Calculated properties

Within PBEsol, tetragonal RuCoAl2 [No. 123] ((001)-plane biaxial strain: -2.4%) (remark: without LO-TO splitting) is found to have a maximum zone-center phonon frequency (no LO-TO splitting) of 388 cm^-1. An isolated sheet of GaTe was studied in MACE-MPA-0 (machine-learned potential) (remark: without LO-TO splitting), where its maximum zone-center phonon frequency (no LO-TO splitting) equals 239 cm^-1. defect chalcopyrite ZnAl2Se4 (-3% axial strain in the [001] direction) was studied in r2SCAN (remark: without LO-TO splitting), where its maximum zone-center phonon frequency (no LO-TO splitting) equals 376 cm^-1. Within PET-OMat-S (machine-learned potential), B2 ZrCo (remark: without LO-TO splitting) is found to have a maximum zone-center phonon frequency (no LO-TO splitting) of 175 cm^-1. Within MACE-MPA-0 (machine-learned potential), tetragonal CaAl2TiO6 [No. 123] (remark: without LO-TO splitting) is found to have a maximum zone-center phonon frequency (no LO-TO splitting) of 871 cm^-1. Within PET-OMat-S (machine-learned potential), orthorhombic ZrVN2 [No. 44] (remark: without LO-TO splitting) is found to have a maximum zone-center phonon frequency (no LO-TO splitting) of 621 cm^-1. Within PBEsol, orthorhombic HInO2 [No. 58] (constrained to the HGaO2 lattice) (remark: without LO-TO splitting) is found to have a maximum zone-center phonon frequency (no LO-TO splitting) of 1696 cm^-1. cubic Ca2SbPO6 [No. 225] was studied in MACE-MPA-0 (machine-learned potential) (remark: without LO-TO splitting), where its maximum zone-center phonon frequency (no LO-TO splitting) equals 810 cm^-1.